First-principles data

1. amorphous oxide of In and Ga in the atomic ratio 1:2, O atom (of those within 4 Å) whose 1s level changes most at an O vacancy (charge 0): LAK with a full core hole on r²SCAN geometries (remark: such values missed their lab check; a learned potential made the glass; some sites may ionize in a larger cell; some sites include a lasting rearrangement of the glass) site-averaged oxygen K-edge X-ray absorption centroid shift (3 sites bonded to 2 indium and 2 gallium atoms, each referenced to the same atom without the defect) -0.26 eV, site-averaged oxygen K-edge X-ray absorption centroid shift (14 sites bonded to 1 indium and 2 gallium atoms, each referenced to the same atom without the defect) -0.06 eV